Computed values

| Compound | Symmetry | Case | Method | Remark | Formation energy [eV] |
|---|---|---|---|---|---|
| VRu2Zn | Fm-3m | neutral vanadium-site vacancy, 32-atom cell, from the pure elements | r2SCAN+SOC | - | 4.38 |
| Fe13Ga9 | C2/m | neutral Fe-site vacancy (site 5 of 6), 44-atom cell, Fe-rich | PBEsol | - | 0.55 |
| InSeS | P21/c | neutral H interstitial, 24-atom cell, from the pure elements | r2SCAN | - | 0.69 |
| NbMo15 | Pm-3m | neutral Mo-site vacancy (site 4 of 4), 32-atom cell, Nb-rich | r2SCAN | - | 3.15 |
| Y8CuTe4Se3 | R-3m | neutral Y-site vacancy (next to 1 Cu, 2 Se and 3 Te), 32-atom cell, from the pure elements | MACE-MPA-0 (machine-learned potential) | - | 1.69 |
| TaSn3SSe7 | Pm | neutral Se-site vacancy (site 3 of 7), 24-atom cell, from the pure elements | rVV10 | - | 1.09 |
| Hf3Ir2Au3 | P-62m | neutral Ir-site vacancy, 24-atom cell, from the pure elements | r2SCAN+D3(BJ) | doubtful | 2.11 |
| Mg2V2O7 | C2/m | neutral O vacancy (4-fold site), 33-atom cell, from the pure elements | r2SCAN | - | 4.36 |